WC-type NbN(10-11) surface by r2SCAN => E_surf 3.0 J m⁻²
Mn3Pt5 in Cmmm by r2SCAN => surface energy of the most stable facet and termination 1.74 J m⁻², Φ (lowest-energy face, lowest-energy termination) 5.08 eV, Pt fraction of the lowest-energy surface in top view 75 %
AgTa4S8 in P63mc by r2SCAN => ρ 6.49 g/cm3, E_hull (compound itself excluded from the hull) 6 meV per atom, cohesive energy (E_coh) 5.60 eV per atom, density of states at the Fermi level 0.22 per eV per atom
Cs2LaPd5As2 in Cmcm by r2SCAN => ρ 7.17 g/cm3, E_hull (compound itself excluded from the hull) -25 meV per atom, cohesive energy (E_coh) 3.85 eV per atom, density of states at the Fermi level 0.23 per eV per atom
Ti3P2SI in P3m1 by r2SCAN+D4 => shear modulus of elasticity 37 GPa, Young's modulus of elasticity 91 GPa
Nb2CoOsSn2(100) surface in I-42d by r2SCAN => E_surf 1.9 J m⁻²
Ni12Si3As in Im-3m by r2SCAN => ρ 8.47 g/cm3, E_hull (compound itself excluded from the hull) 15 meV per atom, cohesive energy (E_coh) 4.90 eV per atom, density of states at the Fermi level 0.32 per eV per atom
Zr3PS4 in R-3m by PBEsol => net magnetization 0.0 μ_B/atom
Hf2PbB3 in P-3m1 by r2SCAN => average volume per atom 14 Å3/atom
Lu5Ir4Ge10 in P4/mbm by r2SCAN => incompressibility 133 GPa
Zr3MoN4 in Pm-3m by r2SCAN => calculated VBM–CBM gap 0.0 eV
TiO2 in C2/m by r2SCAN => area-averaged γ of the equilibrium crystal shape (ECS) 0.63 J m⁻², Wulff area fraction of the main facet family 49 %, particle flatness (Wulff model) 1.8, elongation of the equilibrium morphology 1.22, ECS sphericity 0.80, 5 nm particle formation energy -3.227 eV per atom [observed: TiO2 (rutile, P42/mnm): mean surface energy = 2.2 J/m² (calorimetry)]
K3Co2TaN4 in P-1 by HSE06 => calculated lowest direct bandgap 1.98 eV
GaO in R-3 by r2SCAN => incompressibility 110 GPa
HfTi2O6 in I41/amd by HSE06 => calculated lowest direct bandgap 3.82 eV
Ga2VO4(AsO4) in P3221 by r2SCAN+rVV10 => ρ 3.93 g/cm3, E_hull (compound itself excluded from the hull) 36 meV per atom, cohesive energy (E_coh) 5.07 eV per atom